Compound, Symmetry, Case, Method, Remark, Result
interstitial S inside the layer in free-standing monolayer 2H-MoS2, -, -, rev-vdW-DF2, the same atoms are lower as another defect; such values missed their lab check, (0/−) level relative to the valence band maximum 2.04 eV; (0/−) level's depth below the conduction band minimum -0.31 eV; position of the 0/-1 defect transition level relative to E_vac -4.12 eV
bixbyite In2O3, -, "Sc_{In} center, on the In site with 6 O neighbours at a mean 2.19 Å, net spin 1 μB at charge +1 and 0 μB at charge 0", HSE06, the host itself traps this carrier about as well, (+/0) level relative to the valence band maximum 0.18 eV; (+/0) level's depth below the conduction band minimum 2.43 eV
wurtzite AlN, P63mc, "Hf_{Al} center, in its lowest form at each charge", HSE06, not checked against measurements, "(+/0) level relative to the valence band maximum 4.93 eV; d(ET − EV)/dp, +1/0 level 10 meV/GPa; d(EC − ET)/dp, +1/0 level 34 meV/GPa"
N on O's site in amorphous In-Ga-Zn oxide (In:Ga:Zn = 3:1:1), -, "at an O site originally bonded to Ga at 1.83 Å, In at 2.07 Å, In at 2.20 Å", r2SCAN, "a learned potential made the glass; not checked against measurements, and a related check on crystals missed; one site in one model; in a larger cell the conduction band may take its electrons", (+/−) level relative to the valence band maximum 0.92 eV
HfZrO4, P-1, "Au on Hf's site, an ordered alloy", G₀W₀@r2SCAN + r2SCAN relaxation energies, "spin-orbit coupling matters here, and is left out; less sure for a partly filled d or f shell; the host's gap may be too narrow; not converged with the cell's size; not checked against measurements", (+/−) level relative to the valence band maximum 1.26 eV
an adatom of F on free-standing monolayer 2H-WSe2, -, -, rev-vdW-DF2, such values missed their lab check, (+/0) level relative to the valence band maximum -0.16 eV; (+/0) level's depth below the conduction band minimum 1.76 eV; position of the +1/0 defect transition level relative to E_vac -5.48 eV; (0/−) level relative to the valence band maximum 0.43 eV; (0/−) level's depth below the conduction band minimum 1.17 eV; position of the 0/-1 defect transition level relative to E_vac -4.89 eV
"amorphous silicon oxycarbide with 9% C and without H, containing one interstitial Ga atom", -, mean over cells' lowest sites, r2SCAN, not checked against measurements; the glass is a bond-switching model, (+/0) level relative to the valence band maximum 3.18 eV
a-In-Zn-O (In:Zn = 1:3) containing an O_i defect, -, "at a site where it rests at charge 0 as a peroxide ion, with O bonded to Zn at 1.98 Å, In at 2.13 Å, and O bonded to Zn at 1.95 Å, Zn at 2.16 Å, Zn at 2.19 Å", r2SCAN, "a learned potential made the glass; not checked against measurements, and a related check on crystals missed; one site in one model", (0/2−) level relative to the valence band maximum 0.31 eV
substrate-free 1L 2H-MoTe2 with one Cl adatom, -, -, r2SCAN+rVV10, such values missed their lab check, (+/0) level relative to the valence band maximum 0.18 eV; (+/0) level's depth below the conduction band minimum 0.99 eV; position of the +1/0 defect transition level relative to E_vac -4.89 eV; (0/−) level relative to the valence band maximum 0.44 eV; (0/−) level's depth below the conduction band minimum 0.73 eV; position of the 0/-1 defect transition level relative to E_vac -4.63 eV
HfSiO4, I41/amd, "vacancy of O, net spin 1 μB at charge -1 and 0 μB at charge -2", HSE06, one charge is never the lowest (negative U); the spin is unsure, (−/2−) level relative to the valence band maximum 6.30 eV; (−/2−) level's depth below the conduction band minimum 0.95 eV
ferroelectric LiNbO3, R3c, interstitial P, HSE06, a lower state may be missing; the host's gap is unsure; this method missed its lab check, (3+/2+) level relative to the valence band maximum 4.45 eV; (3+/2+) level's depth below the conduction band minimum 0.78 eV
ferroelectric LiTaO3, R3c, La on Ta's site, r2SCAN with HSE06 band edges, less sure for a partly filled d or f shell; an unsure finite-size correction; the host's gap is unsure, (4+/2+) level relative to the valence band maximum 1.11 eV; (4+/2+) level's depth below the conduction band minimum 4.33 eV
monoclinic HfO2, P21/c, "Co_{i} center, net spin 1 μB at charge 0 and 0 μB at charge -1", DD-r2SCAN, -, (0/−) level relative to the valence band maximum 5.83 eV; (0/−) level's depth below the conduction band minimum 0.75 eV
S-site Ge in free-standing 1T-SnS2 single layer, -, -, dielectric-dependent range-separated hybrid r2SCAN, the same atoms are lower as another defect; such values missed their lab check, (0/−) level relative to the valence band maximum 2.37 eV; (0/−) level's depth below the conduction band minimum 1.22 eV; position of the 0/-1 defect transition level relative to E_vac -5.66 eV; (2+/0) level relative to the valence band maximum 1.59 eV; (2+/0) level's depth below the conduction band minimum 1.99 eV; position of the +2/0 defect transition level relative to E_vac -6.43 eV
cubic Sc2O3, Ia-3, "F_{O} center, in its lowest form at each charge", HSE06, not checked against measurements, "(0/−) level relative to the valence band maximum 5.37 eV; d(ET − EV)/dp, 0/-1 level 22 meV/GPa; d(EC − ET)/dp, 0/-1 level -13 meV/GPa"
an adatom of Cl on free-standing monolayer 1T-HfSe2, -, -, r2SCAN+rVV10, depends on the cell's size; one charge is never the lowest in HSE06 (negative U); such values missed their lab check, (+/0) level relative to the valence band maximum -0.04 eV; (+/0) level's depth below the conduction band minimum 0.99 eV; position of the +1/0 defect transition level relative to E_vac -5.94 eV